DFT results

Compound & Symmetry & System & Functional & Result \\
\hline
CaCd3La2 & P4/mmm & - & hybrid DFT (HSE06) & lowest Γ-point phonon frequency excluding acoustic modes (imaginary reported as negative) 57.42 1/cm \\
ordered AlP0.4As0.4Sb0.2 & Imm2 & - & DFT (PBEsol) & lowest Γ-point phonon frequency excluding acoustic modes (imaginary reported as negative) 57.67 1/cm \\
C2CuN3 & Cmcm & - & optB88-vdW & lowest Γ-point phonon frequency excluding acoustic modes (imaginary reported as negative) 16.62 1/cm \\
AgAlTe2 & P-4m2 & - & PET-OMat-S (machine-learned potential) & lowest Γ-point phonon frequency excluding acoustic modes (imaginary reported as negative) 41.87 1/cm \\
Cu2InPt & I-4m2 & - & SevenNet-0 (machine-learned potential) & lowest Γ-point phonon frequency excluding acoustic modes (imaginary reported as negative) 90.09 1/cm \\
ordered CuGaSe0.5Te1.5 & C2 & biaxially strained by -3.6% in the (001) plane & PET-OMat-S (machine-learned potential) & lowest Γ-point phonon frequency excluding acoustic modes (imaginary reported as negative) 49.15 1/cm \\
C4MoW4 & I4/m & - & PET-MAD-S 1.6 (machine-learned potential) & lowest Γ-point phonon frequency excluding acoustic modes (imaginary reported as negative) 93.63 1/cm \\
Ba2Cd2Au4ZnHg & C222 & - & DFT (r2SCAN) & lowest Γ-point phonon frequency excluding acoustic modes (imaginary reported as negative) 21.85 1/cm \\
Ca2MgSnN & P4/mmm & - & DFT (PBEsol) & lowest Γ-point phonon frequency excluding acoustic modes (imaginary reported as negative) 70.91 1/cm \\
CaGaGePd & R3m & - & PET-MAD-S 1.6 (machine-learned potential) & lowest Γ-point phonon frequency excluding acoustic modes (imaginary reported as negative) 103.9 1/cm \\
Ca2Ta2O7 & Fd-3m & at 7.5 GPa & GAM & lowest Γ-point phonon frequency excluding acoustic modes (imaginary reported as negative) -33.26 1/cm; mean clamped-ion dielectric constant 4.825; directionally averaged long-wavelength refractive index 2.197; linear birefringence (e-ray index minus o-ray index) 0.000 \\
CoP4Ru3Y2 & C222 & - & hybrid DFT (HSE06) & lowest Γ-point phonon frequency excluding acoustic modes (imaginary reported as negative) 112.9 1/cm \\